Calculated properties

We ran binary-encounter-Bethe (BEB) theory on Hartree-Fock orbitals with an ωB97M-V threshold on gaseous Hf(OtBu)3 (name: tris(tert-butoxo)hafnium) (remark: not checked against measurements; Hartree-Fock's electronic state may differ from DFT's) and found that its total electron-impact ionization cross section at 8 eV is 0.618 Å², its total electron-impact ionization cross section at 10 eV is 1.12 Å², its total electron-impact ionization cross section at 12 eV is 1.71 Å², its total electron-impact ionization cross section at 15 eV is 4.35 Å², its total electron-impact ionization cross section at 20 eV is 12.6 Å² and its total electron-impact ionization cross section at 30 eV is 25.4 Å². We ran binary-encounter-Bethe (BEB) theory on Hartree-Fock orbitals with an ωB97M-V threshold on gaseous Hf(NH2)2(NMe2) (name: diamido(dimethylamido)hafnium) (remark: not checked against measurements; Hartree-Fock's electronic state may differ from DFT's) and found that its total electron-impact ionization cross section at 8 eV is 0.719 Å², its total electron-impact ionization cross section at 10 eV is 1.34 Å², its total electron-impact ionization cross section at 12 eV is 2.36 Å², its total electron-impact ionization cross section at 15 eV is 4.16 Å², its total electron-impact ionization cross section at 20 eV is 7.80 Å² and its total electron-impact ionization cross section at 30 eV is 12.9 Å². When gaseous TaCl4 (name: tantalum tetrachloride) is calculated with binary-encounter-Bethe (BEB) theory on Hartree-Fock orbitals with an ωB97M-V threshold (remark: not checked against measurements; Hartree-Fock's electronic state may differ from DFT's), the total electron-impact ionization cross section at 8 eV is 0.0233 Å², the total electron-impact ionization cross section at 10 eV is 0.233 Å², the total electron-impact ionization cross section at 12 eV is 0.425 Å², the total electron-impact ionization cross section at 15 eV is 1.48 Å², the total electron-impact ionization cross section at 20 eV is 5.50 Å² and the total electron-impact ionization cross section at 30 eV is 10.7 Å². We ran binary-encounter-Bethe (BEB) theory on Hartree-Fock orbitals with an ωB97M-V threshold on gaseous Hf(NEtMe)2 (name: bis(ethylmethylamido)hafnium) (remark: not checked against measurements; Hartree-Fock's electronic state may differ from DFT's) and found that its total electron-impact ionization cross section at 8 eV is 1.26 Å², its total electron-impact ionization cross section at 10 eV is 2.52 Å², its total electron-impact ionization cross section at 12 eV is 3.91 Å², its total electron-impact ionization cross section at 15 eV is 6.28 Å², its total electron-impact ionization cross section at 20 eV is 11.6 Å² and its total electron-impact ionization cross section at 30 eV is 19.2 Å². When gaseous B(vinyl)2 (name: divinylboron) is calculated with binary-encounter-Bethe (BEB) theory on Hartree-Fock orbitals with an ωB97M-V threshold (remark: not checked against measurements), the total electron-impact ionization cross section at 8 eV is 0.403 Å², the total electron-impact ionization cross section at 10 eV is 0.821 Å², the total electron-impact ionization cross section at 12 eV is 1.36 Å², the total electron-impact ionization cross section at 15 eV is 2.55 Å², the total electron-impact ionization cross section at 20 eV is 4.89 Å² and the total electron-impact ionization cross section at 30 eV is 8.44 Å². When gaseous Bi(OH) (name: hydroxobismuth) is calculated with binary-encounter-Bethe (BEB) theory on Hartree-Fock orbitals with an ωB97M-V threshold (remark: not checked against measurements), the total electron-impact ionization cross section at 8 eV is 0.0269 Å², the total electron-impact ionization cross section at 10 eV is 0.629 Å², the total electron-impact ionization cross section at 12 eV is 1.26 Å², the total electron-impact ionization cross section at 15 eV is 2.25 Å², the total electron-impact ionization cross section at 20 eV is 3.67 Å² and the total electron-impact ionization cross section at 30 eV is 5.42 Å². When gaseous V(OMe)3 (name: trimethoxovanadium) is calculated with binary-encounter-Bethe (BEB) theory on Hartree-Fock orbitals with an ωB97M-V threshold (remark: not checked against measurements; Hartree-Fock's electronic state may differ from DFT's), the total electron-impact ionization cross section at 8 eV is 0.0329 Å², the total electron-impact ionization cross section at 10 eV is 0.211 Å², the total electron-impact ionization cross section at 12 eV is 0.441 Å², the total electron-impact ionization cross section at 15 eV is 1.69 Å², the total electron-impact ionization cross section at 20 eV is 4.63 Å² and the total electron-impact ionization cross section at 30 eV is 9.68 Å². We ran binary-encounter-Bethe (BEB) theory on Hartree-Fock orbitals with an ωB97M-V threshold on gaseous B(SH)2 (name: bis(sulfanyl)boron) (remark: not checked against measurements) and found that its total electron-impact ionization cross section at 8 eV is 0.00658 Å², its total electron-impact ionization cross section at 10 eV is 0.287 Å², its total electron-impact ionization cross section at 12 eV is 0.835 Å², its total electron-impact ionization cross section at 15 eV is 2.15 Å², its total electron-impact ionization cross section at 20 eV is 4.58 Å² and its total electron-impact ionization cross section at 30 eV is 7.56 Å². We ran binary-encounter-Bethe (BEB) theory on Hartree-Fock orbitals with an ωB97M-V threshold on gaseous InMe2(NEtMe) (name: (ethylmethylamido)dimethylindium) (remark: not checked against measurements) and found that its total electron-impact ionization cross section at 8 eV is 0.134 Å², its total electron-impact ionization cross section at 10 eV is 0.598 Å², its total electron-impact ionization cross section at 12 eV is 1.40 Å², its total electron-impact ionization cross section at 15 eV is 3.10 Å², its total electron-impact ionization cross section at 20 eV is 7.63 Å² and its total electron-impact ionization cross section at 30 eV is 14.1 Å². We ran binary-encounter-Bethe (BEB) theory on Hartree-Fock orbitals with an ωB97M-V threshold on gaseous GaH2(OH2) (name: aquadihydridogallium) (remark: not checked against measurements) and found that its total electron-impact ionization cross section at 8 eV is 0.208 Å², its total electron-impact ionization cross section at 10 eV is 0.632 Å², its total electron-impact ionization cross section at 12 eV is 1.12 Å², its total electron-impact ionization cross section at 15 eV is 1.97 Å², its total electron-impact ionization cross section at 20 eV is 3.27 Å² and its total electron-impact ionization cross section at 30 eV is 5.02 Å². When gaseous Ni(CO)3(OH2) (name: aquatricarbonylnickel) is calculated with binary-encounter-Bethe (BEB) theory on Hartree-Fock orbitals with an ωB97M-V threshold (remark: not checked against measurements; its ionization threshold is unsure; Hartree-Fock's electronic state may differ from DFT's), the total electron-impact ionization cross section at 8 eV is 0.0314 Å², the total electron-impact ionization cross section at 10 eV is 0.202 Å², the total electron-impact ionization cross section at 12 eV is 0.495 Å², the total electron-impact ionization cross section at 15 eV is 1.04 Å², the total electron-impact ionization cross section at 20 eV is 2.64 Å² and the total electron-impact ionization cross section at 30 eV is 6.58 Å². When gaseous Si(OtBu)3 (name: tris(tert-butoxo)silicon) is calculated with binary-encounter-Bethe (BEB) theory on Hartree-Fock orbitals with an ωB97M-V threshold (remark: not checked against measurements), the total electron-impact ionization cross section at 8 eV is 0.198 Å², the total electron-impact ionization cross section at 10 eV is 0.512 Å², the total electron-impact ionization cross section at 12 eV is 0.825 Å², the total electron-impact ionization cross section at 15 eV is 3.08 Å², the total electron-impact ionization cross section at 20 eV is 10.9 Å² and the total electron-impact ionization cross section at 30 eV is 23.4 Å². We ran binary-encounter-Bethe (BEB) theory on Hartree-Fock orbitals with an ωB97M-V threshold on gaseous SiMe3(NEtMe) (name: (ethylmethylamino)trimethylsilane) (remark: not checked against measurements) and found that its total electron-impact ionization cross section at 8 eV is 0.0171 Å², its total electron-impact ionization cross section at 10 eV is 0.406 Å², its total electron-impact ionization cross section at 12 eV is 0.836 Å², its total electron-impact ionization cross section at 15 eV is 2.41 Å², its total electron-impact ionization cross section at 20 eV is 7.41 Å² and its total electron-impact ionization cross section at 30 eV is 14.8 Å². When gaseous Cu(acac)(CNMe) (name: (acetylacetonato)(methyl isocyanide)copper) is calculated with binary-encounter-Bethe (BEB) theory on Hartree-Fock orbitals with an ωB97M-V threshold (remark: not checked against measurements; its ionization threshold is unsure; Hartree-Fock's electronic state may differ from DFT's), the total electron-impact ionization cross section at 8 eV is 0.142 Å², the total electron-impact ionization cross section at 10 eV is 0.652 Å², the total electron-impact ionization cross section at 12 eV is 1.23 Å², the total electron-impact ionization cross section at 15 eV is 2.64 Å², the total electron-impact ionization cross section at 20 eV is 6.58 Å² and the total electron-impact ionization cross section at 30 eV is 13.3 Å². When gaseous Zr(OiPr)3 (name: triisopropoxozirconium) is calculated with binary-encounter-Bethe (BEB) theory on Hartree-Fock orbitals with an ωB97M-V threshold (remark: not checked against measurements; Hartree-Fock's electronic state may differ from DFT's), the total electron-impact ionization cross section at 8 eV is 0.559 Å², the total electron-impact ionization cross section at 10 eV is 1.01 Å², the total electron-impact ionization cross section at 12 eV is 1.55 Å², the total electron-impact ionization cross section at 15 eV is 3.87 Å², the total electron-impact ionization cross section at 20 eV is 10.5 Å² and the total electron-impact ionization cross section at 30 eV is 20.8 Å². We ran binary-encounter-Bethe (BEB) theory on Hartree-Fock orbitals with an ωB97M-V threshold on gaseous Ir(C4H6) (name: (butadiene)iridium) (remark: not checked against measurements; Hartree-Fock's electronic state may differ from DFT's) and found that its total electron-impact ionization cross section at 8 eV is 0.405 Å², its total electron-impact ionization cross section at 10 eV is 0.931 Å², its total electron-impact ionization cross section at 12 eV is 1.99 Å², its total electron-impact ionization cross section at 15 eV is 3.89 Å², its total electron-impact ionization cross section at 20 eV is 7.23 Å² and its total electron-impact ionization cross section at 30 eV is 11.9 Å². We ran binary-encounter-Bethe (BEB) theory on Hartree-Fock orbitals with an ωB97M-V threshold on gaseous TaEt (name: ethyltantalum) (remark: not checked against measurements; Hartree-Fock's electronic state may differ from DFT's) and found that its total electron-impact ionization cross section at 8 eV is 0.332 Å², its total electron-impact ionization cross section at 10 eV is 1.33 Å², its total electron-impact ionization cross section at 12 eV is 2.48 Å², its total electron-impact ionization cross section at 15 eV is 4.11 Å², its total electron-impact ionization cross section at 20 eV is 6.70 Å² and its total electron-impact ionization cross section at 30 eV is 9.77 Å². We ran binary-encounter-Bethe (BEB) theory on Hartree-Fock orbitals with an ωB97M-V threshold on gaseous Ru(allyl)(CO) (name: (allyl)(carbonyl)ruthenium) (remark: not checked against measurements; Hartree-Fock's electronic state may differ from DFT's) and found that its total electron-impact ionization cross section at 8 eV is 0.0427 Å², its total electron-impact ionization cross section at 10 eV is 0.417 Å², its total electron-impact ionization cross section at 12 eV is 1.38 Å², its total electron-impact ionization cross section at 15 eV is 3.04 Å², its total electron-impact ionization cross section at 20 eV is 6.14 Å² and its total electron-impact ionization cross section at 30 eV is 10.9 Å². When gaseous WCp(CO)2 (name: dicarbonyl(cyclopentadienyl)tungsten) is calculated with binary-encounter-Bethe (BEB) theory on Hartree-Fock orbitals with an ωB97M-V threshold (remark: not checked against measurements; Hartree-Fock's electronic state may differ from DFT's; a ground state's spin is unsure), the total electron-impact ionization cross section at 8 eV is 0.142 Å², the total electron-impact ionization cross section at 10 eV is 0.767 Å², the total electron-impact ionization cross section at 12 eV is 2.04 Å², the total electron-impact ionization cross section at 15 eV is 3.84 Å², the total electron-impact ionization cross section at 20 eV is 7.57 Å² and the total electron-impact ionization cross section at 30 eV is 13.8 Å². When gaseous Al(iPr)2 (name: diisopropylaluminium) is calculated with binary-encounter-Bethe (BEB) theory on Hartree-Fock orbitals with an ωB97M-V threshold (remark: not checked against measurements), the total electron-impact ionization cross section at 8 eV is 0.406 Å², the total electron-impact ionization cross section at 10 eV is 1.00 Å², the total electron-impact ionization cross section at 12 eV is 1.75 Å², the total electron-impact ionization cross section at 15 eV is 3.66 Å², the total electron-impact ionization cross section at 20 eV is 8.18 Å² and the total electron-impact ionization cross section at 30 eV is 14.5 Å². When gaseous Ga(NEt2)3 (name: tris(diethylamido)gallium) is calculated with binary-encounter-Bethe (BEB) theory on Hartree-Fock orbitals with an ωB97M-V threshold (remark: not checked against measurements), the total electron-impact ionization cross section at 8 eV is 0.117 Å², the total electron-impact ionization cross section at 10 eV is 0.729 Å², the total electron-impact ionization cross section at 12 eV is 1.69 Å², the total electron-impact ionization cross section at 15 eV is 4.71 Å², the total electron-impact ionization cross section at 20 eV is 13.3 Å² and the total electron-impact ionization cross section at 30 eV is 26.6 Å². We ran binary-encounter-Bethe (BEB) theory on Hartree-Fock orbitals with an ωB97M-V threshold on gaseous Ru(C4H6)(CO) (name: (butadiene)(carbonyl)ruthenium) (remark: not checked against measurements; Hartree-Fock's electronic state may differ from DFT's) and found that its total electron-impact ionization cross section at 8 eV is 0.0875 Å², its total electron-impact ionization cross section at 10 eV is 0.564 Å², its total electron-impact ionization cross section at 12 eV is 1.64 Å², its total electron-impact ionization cross section at 15 eV is 3.52 Å², its total electron-impact ionization cross section at 20 eV is 7.08 Å² and its total electron-impact ionization cross section at 30 eV is 12.5 Å². When gaseous Ir(hfac)(cod) (name: (1,5-cyclooctadiene)(hexafluoroacetylacetonato)iridium) is calculated with binary-encounter-Bethe (BEB) theory on Hartree-Fock orbitals with an ωB97M-V threshold (remark: not checked against measurements; Hartree-Fock's electronic state may differ from DFT's), the total electron-impact ionization cross section at 8 eV is 0.0760 Å², the total electron-impact ionization cross section at 10 eV is 0.464 Å², the total electron-impact ionization cross section at 12 eV is 1.66 Å², the total electron-impact ionization cross section at 15 eV is 4.44 Å², the total electron-impact ionization cross section at 20 eV is 10.6 Å² and the total electron-impact ionization cross section at 30 eV is 22.5 Å². When gaseous Zr(MeCp) (name: (methylcyclopentadienyl)zirconium) is calculated with binary-encounter-Bethe (BEB) theory on Hartree-Fock orbitals with an ωB97M-V threshold (remark: not checked against measurements; Hartree-Fock's electronic state may differ from DFT's; a ground state's spin is unsure), the total electron-impact ionization cross section at 8 eV is 1.82 Å², the total electron-impact ionization cross section at 10 eV is 3.35 Å², the total electron-impact ionization cross section at 12 eV is 5.02 Å², the total electron-impact ionization cross section at 15 eV is 7.06 Å², the total electron-impact ionization cross section at 20 eV is 10.6 Å² and the total electron-impact ionization cross section at 30 eV is 15.5 Å². We ran binary-encounter-Bethe (BEB) theory on Hartree-Fock orbitals with an ωB97M-V threshold on gaseous W(NH3) (name: amminetungsten) (remark: not checked against measurements; Hartree-Fock's electronic state may differ from DFT's) and found that its total electron-impact ionization cross section at 8 eV is 1.03 Å², its total electron-impact ionization cross section at 10 eV is 2.55 Å², its total electron-impact ionization cross section at 12 eV is 4.00 Å², its total electron-impact ionization cross section at 15 eV is 5.63 Å², its total electron-impact ionization cross section at 20 eV is 7.47 Å² and its total electron-impact ionization cross section at 30 eV is 9.55 Å². When gaseous Fe(CO)4(PH3) (name: tetracarbonyl(phosphine)iron) is calculated with binary-encounter-Bethe (BEB) theory on Hartree-Fock orbitals with an ωB97M-V threshold (remark: not checked against measurements; its ionization threshold is unsure; Hartree-Fock's electronic state may differ from DFT's), the total electron-impact ionization cross section at 8 eV is 0.0490 Å², the total electron-impact ionization cross section at 10 eV is 0.459 Å², the total electron-impact ionization cross section at 12 eV is 0.848 Å², the total electron-impact ionization cross section at 15 eV is 1.63 Å², the total electron-impact ionization cross section at 20 eV is 4.09 Å² and the total electron-impact ionization cross section at 30 eV is 9.50 Å². When gaseous HfCl2(NMe2) (name: dichloro(dimethylamido)hafnium) is calculated with binary-encounter-Bethe (BEB) theory on Hartree-Fock orbitals with an ωB97M-V threshold (remark: not checked against measurements; Hartree-Fock's electronic state may differ from DFT's), the total electron-impact ionization cross section at 8 eV is 0.184 Å², the total electron-impact ionization cross section at 10 eV is 0.543 Å², the total electron-impact ionization cross section at 12 eV is 1.05 Å², the total electron-impact ionization cross section at 15 eV is 2.86 Å², the total electron-impact ionization cross section at 20 eV is 6.94 Å² and the total electron-impact ionization cross section at 30 eV is 12.5 Å². When gaseous Y(SH) (name: (sulfanyl)yttrium) is calculated with binary-encounter-Bethe (BEB) theory on Hartree-Fock orbitals with an ωB97M-V threshold (remark: not checked against measurements; Hartree-Fock's electronic state may differ from DFT's), the total electron-impact ionization cross section at 8 eV is 1.20 Å², the total electron-impact ionization cross section at 10 eV is 2.50 Å², the total electron-impact ionization cross section at 12 eV is 3.95 Å², the total electron-impact ionization cross section at 15 eV is 5.84 Å², the total electron-impact ionization cross section at 20 eV is 8.06 Å² and the total electron-impact ionization cross section at 30 eV is 10.0 Å². We ran binary-encounter-Bethe (BEB) theory on Hartree-Fock orbitals with an ωB97M-V threshold on gaseous GeEt3 (name: triethylgermanium) (remark: not checked against measurements) and found that its total electron-impact ionization cross section at 8 eV is 0.221 Å², its total electron-impact ionization cross section at 10 eV is 0.646 Å², its total electron-impact ionization cross section at 12 eV is 1.41 Å², its total electron-impact ionization cross section at 15 eV is 3.16 Å², its total electron-impact ionization cross section at 20 eV is 7.74 Å² and its total electron-impact ionization cross section at 30 eV is 14.4 Å². We ran binary-encounter-Bethe (BEB) theory on Hartree-Fock orbitals with an ωB97M-V threshold on gaseous Si(NMe2)4 (name: tetrakis(dimethylamino)silane) (remark: not checked against measurements) and found that its total electron-impact ionization cross section at 8 eV is 0.0413 Å², its total electron-impact ionization cross section at 10 eV is 0.608 Å², its total electron-impact ionization cross section at 12 eV is 1.76 Å², its total electron-impact ionization cross section at 15 eV is 4.11 Å², its total electron-impact ionization cross section at 20 eV is 11.0 Å² and its total electron-impact ionization cross section at 30 eV is 21.8 Å². We ran binary-encounter-Bethe (BEB) theory on Hartree-Fock orbitals with an ωB97M-V threshold on gaseous 4-FC6H4NH2 (name: 4-fluoroaniline) (remark: not checked against measurements) and found that its total electron-impact ionization cross section at 8 eV is 0.00483 Å², its total electron-impact ionization cross section at 10 eV is 0.487 Å², its total electron-impact ionization cross section at 12 eV is 1.20 Å², its total electron-impact ionization cross section at 15 eV is 2.39 Å², its total electron-impact ionization cross section at 20 eV is 4.97 Å² and its total electron-impact ionization cross section at 30 eV is 9.49 Å². We ran binary-encounter-Bethe (BEB) theory on Hartree-Fock orbitals with an ωB97M-V threshold on gaseous Hf(NMe2)2(OiPr) (name: bis(dimethylamido)(isopropoxo)hafnium) (remark: not checked against measurements; Hartree-Fock's electronic state may differ from DFT's) and found that its total electron-impact ionization cross section at 8 eV is 0.775 Å², its total electron-impact ionization cross section at 10 eV is 1.54 Å², its total electron-impact ionization cross section at 12 eV is 2.61 Å², its total electron-impact ionization cross section at 15 eV is 4.98 Å², its total electron-impact ionization cross section at 20 eV is 11.0 Å² and its total electron-impact ionization cross section at 30 eV is 20.1 Å².